First-principles data

PBEsol gives Cl6 Fe1 Sc1 [R3] a maximum local spin moment of 3.802 μB.